Calculated properties

## pristine Ir(111), surface Ir atom (bonded to 9 Ir, and to O of the adsorbate; level with the adsorbate-free surface's top heavy atom; one of 2 alike) beside the adsorbed product of the step Cu(acac)2 → Cu(acac)* + acac*, adsorbed at an areal density of 0.98/nm²
r²SCAN on r²SCAN+rVV10 geometries results
remark: the product may have lower forms
Bader atomic charge q(Ir) in the electronic ground state: 0.17 e
QTAIM charge of Ir in the presence of the core hole, including the hole's charge: 0.00 e